Computed values

- PaInBa2O6(10-14) slab (space group R-3): r²SCAN E_surf 1.15 J m-2